{"formula": "YTaSe4", "sg": "P-4m2, No. 115", "xc": "MACE-MPA-0 (machine-learned potential)", "remark": "doubtful", "E_f [eV atom⁻¹]": -0.90}
{"formula": "SrAl2Si2", "sg": "P-3m1, No. 164", "xc": "PBE+D3", "remark": "doubtful: it includes the strain energy of another functional's geometry", "E_f [eV atom⁻¹]": -0.33}
{"formula": "tin dioxide", "sg": "P6222, No. 180", "xc": "MACE-MPA-0 (machine-learned potential)", "E_f [eV atom⁻¹]": -1.44, "expt.": "SnO2 (tetragonal, P42/mnm): formation enthalpy = -580.7 kJ/mol (298 K)"}
{"formula": "L10 NiFe", "sg": "P4/mmm, No. 123", "xc": "DFT (PBE)", "E_f [eV atom⁻¹]": -0.06}
{"formula": "Be2BiI", "sg": "P3m1, No. 156", "xc": "DFT (LDA)", "E_f [eV atom⁻¹]": 0.32}
{"formula": "ordered NiGe0.125Si0.875", "sg": "Pm, No. 6", "xc": "DFT (PBEsol)", "E_f [eV atom⁻¹]": -0.56}
{"formula": "RuCu2Al", "sg": "R-3m, No. 166", "xc": "PW91", "remark": "doubtful: it includes the strain energy of another functional's geometry", "E_f [eV atom⁻¹]": -0.15}
{"formula": "ScTaO4", "sg": "Cmc21", "xc": "DFT (PBEsol)", "remark": "doubtful: it includes the strain energy of another functional's geometry", "E_f [eV atom⁻¹]": -3.11}